formula & space group & system & measured & functional & remark & net spin moment [Bohr magnetons per atom] \\
\hline
VNbF$_{6}$ & I4/mmm, tetragonal & (001) in-plane biaxial strain of +3% & - & v2-sregTM & - & 0.00 \\
Cu2CrScO4 & C2/m & - & - & DFT (r2SCAN) & - & 0.00 \\
CoWZrSi$_{2}$ & I$\bar{4}$m2, tetragonal & (110) in-plane biaxial strain of +3% & - & PBEsol+SOC & - & 0.29 \\
Al$_{3}$Co$_{4}$Ge & P4/mmm, tetragonal & - & - & BEEF-vdW & - & 0.18 \\
CoKO$_{2}$ & P4/nmm, tetragonal & (001) in-plane biaxial strain of -1% & - & r2SCAN+rVV10 & not the ground state & 1.00 \\
CoFe$_{7}$ & R$\bar{3}$m, rhombohedral & - & - & HISS & - & 2.90 \\
InCu$_{4}$Fe & F$\bar{4}$3m, cubic & - & - & DFT (PBEsol) & not the ground state & 0.52 \\
L21 Ni$_{2}$MnSb & - & - & saturation moment per atom 0.88 μB (L2_1) & OFR2 & - & 1.00 \\
NiPt$_{2}$Co & P2/m, monoclinic & (001) in-plane biaxial strain of +1.2% & - & DFT (PBEsol) & - & 0.80 \\
Al$_{2}$RuTi & Fm$\bar{3}$m, cubic & - & - & N12 & - & 0.10 \\
Sn$_{2}$CuAu$_{2}$Co & Immm, orthorhombic & -1.5% strain applied along the [100] axis & - & AM05 & not the ground state & 0.13 \\
Fe4RuIrAl6 & I4/mmm & - & - & rev-vdW-DF2 & - & 0.24 \\